DFT results

Task: estimate the PET-OMat-S (machine-learned potential) result for Mg3ZrIr4 in Im-3m.
Answer: bulk modulus 160 GPa

Q: What does PBEsol give for YRuGa in P-62m?
A: The bulk modulus is 126 GPa.

Task: estimate the SevenNet-0 (machine-learned potential) result for YAl₂ScO₆ in P1.
Answer: bulk modulus 140 GPa

Q: What does PBEsol give for MgZnCd₂Te₄ in Amm2?
A: The bulk modulus is 42 GPa.

Q: What does PBEsol give for IrRh₅Ni₃ in P31m?
A: The bulk modulus is 278 GPa.

Task: estimate the PBEsol result for Ba₂SrCa in F-43m.
Answer: bulk modulus 11 GPa

Task: estimate the HSE06 result for TaMo₇ in P4/mmm.
Answer: bulk modulus 279 GPa

Q: What does PBEsol give for BeCdSi₂As₄ in I-4?
A: The bulk modulus is 74 GPa.

Q: What does PBEsol give for Sr₆As₃I₂Cl in C2/m?
A: The bulk modulus is 30 GPa.

Q: What does rVV10 give for GeSeS in P2/m?
A: The bulk modulus is 38 GPa.

Q: What does PBEsol give for MgCdInBi in Pmmm?
A: The bulk modulus is 48 GPa.

Task: estimate the PET-MAD-S 1.6 (machine-learned potential) result for CuAlSTe in I212121.
Answer: bulk modulus 65 GPa